Calculated properties

1. a free-standing (001) film of 4 cation layers cut from tetragonal (P42/nmc) HfO2, indexed on a 3.6 × 3.6 × 5.2 Å cell, in-plane lattice relaxed, with areas as cut, bare: r2SCAN+rVV10 (remark: this method missed its lab check; the film left that phase as it relaxed, and what it became depends on the search) percentage change from bulk in the separation of cation layers 1 and 2 (labelled from the surface inwards, mean of upper and lower faces) -6.7 %, percentage change from bulk in the separation of cation layers 2 and 3 (labelled from the surface inwards, mean of upper and lower faces) 11.2 %
2. (10-10) face of bare ruthenium, ordered monolayer of the phosphonic acid C8H19O3P (R-PO(OH)2 → RPO3H* + ½ H2, R = octyl), coverage 3.49 molecules nm⁻², 2 per surface cell: BEEF-vdW on rev-vdW-DF2 geometries (remark: this kind of calculation missed its lab check; such changes were mostly too negative) Φ_coated − Φ_uncoated -1.09 eV
3. GaN/Si3N4 heterostructure formed on the polar surfaces of GaN, Si atom (bonded to 4 N at 1.70 to 1.89 Å; 2.8 Å from the defect's centre; 2.2 Å into the amorphous Si3N4 from the interface at the Ga face (0001) of GaN) at an N dangling bond (backed by two Si) (charge 0; spin moment 1 μB; 3.3 Å into the amorphous Si3N4 from the interface at the Ga face (0001) of GaN) in a stack: r2SCAN ΔSCF on HSE06 geometries (remark: atoms' shifts narrowly missed their lab check; one small model of the interface; the mean of any spin-split line; the frozen core made Si's shifts 12% too large in test molecules) core-level shift (CLS) of Si 2p from its mean binding energy inside the pristine (defect-free) amorphous Si3N4 0.16 eV
4. reaction HMe-amd* → Me-amd* + H* on Al-terminated NiAl(100), HMe-amd: N,N'-dimethylacetamidine, Me-amd: N,N'-dimethylacetamidinate: RPBE//rev-vdW-DF2 (remark: not checked against measurements) reaction energy E_rxn, non-interacting separate adsorbates -0.26 eV
5. indium gallium oxide (amorphous, 1 In per 1 Ga), Ga atom (bonded to 4 O; 3.70 Å from the defect) at an O vacancy (charge 0; the missing O was bonded to 3 Ga; nearest metals Ga at 1.4 Å, Ga at 1.9 Å, Ga at 2.3 Å, In at 3.4 Å and Ga at 3.7 Å): r2SCAN (remark: such values missed their lab check; a learned potential made the glass) ⁷¹Ga C_Q 13.6 MHz, asymmetry ηQ of the quadrupole coupling tensor 0.72
6. single adsorbed W atom on W(110) surface-alloyed with Au to 25% of the top layer: r2SCAN+rVV10 (remark: the added element's arrangement is assumed) nearest-neighbor W distance at the lowest-energy site 2.43 angstrom, vertical distance above the outermost atom of the clean surface, at the minimum-energy site 1.43 angstrom, Bader partial charge at the energetically preferred site -0.02 e, abs(ms) of the adatom from Hirshfeld partitioning, lowest-energy adsorption site 0.00 μ_B
7. H/Si(100)-(2×1) with H-Si-Si-H dimers, etch step (*Si)2SiBr2 → the surface without it + SiBr2(g) (SiBr2 leaving; once the site has reacted with 1 HBr), 1.18 nm² surface cell: RPBE//r2SCAN+rVV10 (remark: r2SCAN+rVV10 missed its lab check on barriers; a lower path may exist; the saddle covers only part of the step) forward barrier height ΔE‡ 2.00 eV, ΔE_overall (maximum of later-state minus earlier-state energy, incl. desorption) 2.00 eV
8. phosphosilicate glass with one P to eight Si (modelled as Si32P4O74), reaction P=O + HCl → P(Cl)-OH of one molecule with one P=O bond, at one 1.45 Å bond picked as typical, with the attacked P bonded to O at 1.45, O at 1.57, O at 1.57 and O at 1.58 Å, and the double bond's O to 1 P, at the transition state: r2SCAN+rVV10 (remark: the glass is a bond-switching model) imaginary frequency ωi of the unstable mode in an otherwise rigid glass 561 1/cm, attacked-P to double-bond-O distance 1.58 angstrom, P–Cl distance (attacked atom to the molecule's Cl) 2.33 angstrom, r(Cl_mol···H_transferred) 3.11 angstrom, distance between the O of the double bond and the transferred H 0.97 angstrom
9. transition state of the gas-phase addition WO2Cl2 + SiCl(CH3)3 → WO(Si(CH3)3(O))Cl3, on the singlet potential energy surface: ωB97X-D3(BJ) unsigned imaginary frequency νi 184 1/cm, overall charge on the first reactant's atoms by Hirshfeld (stockholder) partitioning -0.11 e
10. clean RuAl(110) surface, ordered monolayer of the thiol C11H22S (R-SH → RS* + ½ H2, R = undec-10-enyl), coverage 5.32 molecules nm⁻², 2 per surface cell: rev-vdW-DF2 (remark: this kind of calculation missed its lab check; r2SCAN+rVV10's magnetism here may be an artefact) d_SAM (top uncoated-surface atom to top adsorbate atom, excl. H) 14.7 angstrom
11. amorphous In-Ga oxide (In:Ga = 1:5), O atom (of a hydroxyl; neighbours Ga at 1.84 Å (which has 4 O), Ga at 1.89 Å (5 O); H at 1.027 Å; 1.03 Å from the defect) at interstitial H (charge +1; as a hydroxyl; nearest metals Ga at 2.3 Å, Ga at 2.5 Å, In at 2.8 Å, Ga at 2.8 Å and In at 3.3 Å): r2SCAN ΔSCF (remark: a learned potential made the glass; includes a lasting rearrangement of the glass; without the cell's charged background, about 0.2 eV higher per unit of positive charge) O 1s core-level shift (CLS) from the mean O binding energy in the pristine film 1.04 eV
12. non-crystalline In–Ga–Zn oxide with [In]:[Ga]:[Zn] = 3:2:1, O atom (bonded to 1 In, 2 Ga and 1 Zn; 3.26 Å from the defect) at an O vacancy (charge +2; the missing O was bonded to 2 In, 1 Ga and 1 Zn; nearest metals In at 2.4 Å, In at 2.5 Å, Ga at 2.6 Å, Zn at 2.9 Å and Zn at 3.0 Å): r2SCAN (remark: not checked against measurements; a learned potential made the glass; without the cell's charged background, about 0.2 eV higher per unit of positive charge; with the core hole its sign may differ) initial-state O 1s binding energy relative to the average for oxygen in the defect-free film 0.04 eV, initial-state O 1s core-level binding energy shift relative to the same atom in the defect-free structure -0.13 eV
13. purple gold (AuAl2) [Fm-3m, #225], free-standing (110) nanofilm (thickness 2.34 nm), 11-monolayer film, J ∥ [1-10], 300 K: PBEsol + non-self-consistent spin-orbit coupling on rescaled r2SCAN geometries (remark: not checked against measurements) width-normalized ballistic conductance 17.8 G₀/nm, ballistic Landauer conductance per cross-sectional area G/A 0.592 ×10¹⁵ S/m², specific ballistic conductance (G/A) divided by its bulk value 0.889, fraction of bulk conductivity at the same constant scattering time 0.730
14. 2H-aluminium nitride, Ca–Ti defect pair (Ca_{Al}–Ti_{Al}), charge +1, spin 1/2, about C1 symmetry, nucleus: Ti with 4 N at 1.85 to 1.93 Å, part of the defect, 4.76 Å from the atom with the most spin: HSE06 (remark: not checked against measurements; the sign means little, as η is near 1) ⁴⁷Ti quadrupolar coupling constant -18.7 MHz, asymmetry of the EFG tensor 0.94
15. Si2N2O [Cmc21], Sc on Si's site, charge +1, spin 1, about C1 symmetry: PBEsol on HSE06 geometries net unpaired spin on all nitrogen atoms combined 1.76 electrons, net unpaired spin on all oxygen atoms combined 0.25 electrons, net unpaired spin on all scandium atoms combined -0.01 electrons, net unpaired spin on all silicon atoms combined 0.01 electrons
16. hexagonal lanthanum(III) oxide [P-3m1, #164], Sb substituting for La (Sb_{La}), total magnetic moment 0 μB for q = 0 and 1 μB for q = -1: HSE06 (remark: one charge is never the lowest (negative U); the host also self-traps holes; from an extrapolated curve; such barriers missed their lab check, and real ones can be far lower) Marcus barrier for valence-band hole capture by the -1 charge state 0.88 eV
17. mixed adlayer of H2S, SH and H on sphalerite-structure ZnS(110), formed by adsorbing one molecule per top-layer Zn and dissociating a third of the molecules, band of the torsion of SH bonded to Zn (mixed with the torsion of SH2 bonded to Zn; one mode per cell) at the reacting site before the step S-H* + HfCl4 → S-HfCl3* + HCl, cell area 1.2 nm²: PBEsol (remark: not checked against measurements; less sure, as it couples to atoms that were held; rough, from few k-points) infrared intensity per cell, sum of the two in-plane polarizations 12 km/mol
18. breaking of the Si–O bond by an aqueous H2PO4⁻ ion in a Si(NH2)(OH)2-OSiH3 cluster representing silicon oxynitride, 3 additional explicit water molecules, 1 M etchant, associative mechanism: r2SCAN-D4/SMD//B3LYP-D4 (remark: this method missed its lab check) free energy of the pre-reaction complex with respect to the isolated reactants at 25 °C 1.2 kJ/mol, first transition-state free energy with respect to infinitely separated reactants (silicon–oxygen bond formation and hydrogen transfer, 25 °C) 14.6 kJ/mol, ΔG(separated reactants → intermediate adduct) at 25 °C -41.2 kJ/mol, G_rel of transition state 2 (H transfer and Si–O bond rupture, 25 °C, zero at the isolated reactants) 28.8 kJ/mol, G(product complex) − G(separated reactants) at 25 °C 14.5 kJ/mol
19. a shorted capacitor of wurtzite AlN (0001) between Pt(111) electrodes, 8 cation planes thick, fcc Pt strained to fit the film, abrupt single-domain model, with 1/3 N added for each outermost cation at its top interface, polarized toward the top interface, at the interface that the polarization points toward: r2SCAN+rVV10 (remark: not checked against measurements; an electrode reconstructed) d(outermost film cations–first electrode plane) 2.74 angstrom, buckling of the first electrode layer 0.63 angstrom, Bader charge per unit area of the electrode half nearer the interface -2.40 e/nm², mean QTAIM charge of the outermost N atoms in the film -2.04 e, maximum height of the film's N atoms above its outermost cation plane 1.71 angstrom
20. sphalerite-type ZnO with Li and Sc occupying 8.33% and 8.33% of the cation sublattice, respectively, fully relaxed, single Zn40Li4Sc4O48 SQS: r2SCAN (remark: not checked against measurements) energy referenced to the wurtzite polymorph 12.9 meV per formula unit
21. clean (110) surface of molybdenum, W atom (bonded to 5 Cl, and to 2 Mo of the surface) of intact adsorbed WCl5, adsorbate coverage of 0.89 per nm²: PBEsol ΔSCF on r2SCAN+rVV10 geometries (remark: not checked against measurements; at best metastable, as a reacted form is lower; less sure for a transition metal in a compound) work-function-corrected W 4f7/2 binding energy shift vs. W with 6 bonded F neighbours in WF6 vapour (Φ of the adsorbate-free surface added) -8.78 eV
22. zinc-blende indium(III) phosphide [F-43m, #216], Si–vacancy defect pair (Si_{In}–V_{P}), charge +1, spin 1/2, about Cs symmetry, nucleus: P with 1 Si at 2.28 Å and 3 In at 2.61 to 2.62 Å, 2.28 Å from the atom with the most spin, mean of 3 alike: r2SCAN on HSE06 geometries (remark: the isotropic part lacks core polarization) isotropic ³¹P hyperfine coupling constant 81.1 MHz, ³¹P anisotropic hyperfine coupling constant b (A∥ = a + 2b) 17.8 MHz
23. gaseous Au2(C10H17N2)2 in the saturated vapor over solid Au2(C10H17N2)2 (C10H17N2 has SMILES CC1(C)CC2CC(C)(C)[N-]C2=N1), molecular solid, Pbca (No. 61), 4 formula units per unit cell: rev-vdW-DF2 (remark: this method missed its lab check on differences between like compounds; melting and decomposition are ignored; this method overstates metal-organics' vapor pressures, on average over tenfold; this functional's sublimation energies depend on the pseudopotentials) mole fraction in the saturated vapor at a total pressure of 1 Torr 1
24. NbC [Fm-3m], Si on C's site: r2SCAN (remark: not checked against measurements) solution energy of Si relative to bulk Si and diamond 3.37 eV
25. O-vacancy defect near the SiO2/Si(001) interface, structure 3, 0.9 Å into the Si from interface 1, total charge 0, reaction: Si-Si + H2O → Si-OH + H-Si: RPBE + transition-state theory with a kT/h prefactor (remark: one path at one site in one model; the bonds that change differ from those named; the reactants have a lower arrangement; not checked against measurements) base-10 logarithm of the zero-point-corrected forward rate in s⁻¹ at 125 °C 7.7, base-10 logarithm of the zero-point-corrected forward rate in s⁻¹ at 400 °C 10.1
26. non-crystalline In–Ga–Zn oxide with [In]:[Ga]:[Zn] = 5:1:6, Zn atom (bonded to 5 O; to 6 O without the defect; 2.72 Å from the defect) at an O vacancy (charge 0; the missing O was bonded to 2 In and 2 Zn; nearest metals In at 1.6 Å, In at 1.9 Å, Zn at 2.3 Å, Zn at 2.7 Å and Zn at 2.9 Å): HSE06 on r2SCAN geometries (remark: such values missed their lab check; a learned potential made the glass) zinc-67 quadrupolar coupling C_Q -22.2 MHz
27. Zn/Hf co-substituted wurtzite AlN with cation-site fractions of 16.7% Zn and 16.7% Hf, (0001) film biaxially strained by +2%, one Al32Zn8Hf8N48 SQS, P reversal in 48 f.u., lowest path found, path unconstrained: r2SCAN+rVV10 cell volume per cation at the saddle point 23.12 Å^3, c/a ratio at the transition state 1.516, calculated energy band gap (at the transition state) 2.36 eV
28. vanadium disilicide (VSi2) [P6222, #180], anti-site disordering, chemical long-range order 0.50 (1 ordered, 0 random), started with aligned moments, no lattice vibrations, averaged over all directions, both spin channels combined as parallel resistors: PBEsol + Kubo-Greenwood (remark: not checked against measurements; spin mixing could raise it; the host has few or slow carriers, so it may be off severalfold; the lattice partly rebuilt itself on relaxing; a cell changed shape, which a film might not allow) electrical resistivity in the T → 0 limit 196 micro-ohm cm
29. (101)-oriented alpha-cristobalite SiO2 with 4.9 Q3 Si-OH surface sites per nm², band of the O-H stretch of weakly hydrogen-bonded OH bonded to Si (one mode per cell) at the reacting site before the step O-SiMe3* + SiH2Cl2 → O-SiH2Cl* + SiMe3Cl (earlier: SiMe3(NMe2) binds at O-H and loses NMe2 as HNMe2), cell area 1.6 nm²: rev-vdW-DF2 (remark: such values missed their lab check in r2SCAN+rVV10) harmonic vibrational wavenumber ν̃ 3535 1/cm
30. indium gallium oxide (amorphous, 3 In per 1 Ga), O atom (neighbours Ga at 1.97 Å (which has 5 O), Ga at 2.05 Å (6 O), In at 2.33 Å (6 O), In at 2.33 Å (6 O)), defect-free, melt-quenched sample 6, broadened by 1 eV, energy scale aligned to the experimental peak of ZnO: r2SCAN with a full core hole (remark: such values missed their lab check; a learned potential made the glass) O K-edge absorption onset at a cross section of 0.25 Mb 531.74 eV, centroid energy of the O K-edge absorption spectrum between 528 and 548 eV 538.58 eV, X-ray absorption peak energy Ep (O K edge, 1st of 3 peaks) 534.9 eV, O K-edge photoabsorption peak location (no. 2 of 3) 537.3 eV, O K-edge absorption peak energy (3rd of 3 peaks) 539.9 eV
31. tungsten monocarbide (WC) [P-6m2, #187], Ca diffusing by the vacancy mechanism, substitutional on the W site, paired with V_W: RPBE on r2SCAN geometries (remark: the same calculation in r2SCAN missed its lab check; may not be converged with the cell's size) extrinsic diffusion activation energy (fixed vacancy concentration) 2.79 eV
32. the gas-phase protolysis In(CH3O)2F + CH3OH → In(CH3O)3 + HF: collision-limit rate theory on PW6B95-D3(BJ)//ωB97X-D3(BJ) (remark: the same calculation in ωB97M-V missed its lab check on rates; no saddle was found, and the real rate may be far lower) upper-bound log₁₀[k∞(100 °C)/(cm³ molec⁻¹ s⁻¹)] -15.9, upper-bound log₁₀[k∞(200 °C)/(cm³ molec⁻¹ s⁻¹)] -14.7, upper-bound log₁₀[k∞(300 °C)/(cm³ molec⁻¹ s⁻¹)] -14.0, upper-bound log₁₀[k∞(400 °C)/(cm³ molec⁻¹ s⁻¹)] -13.5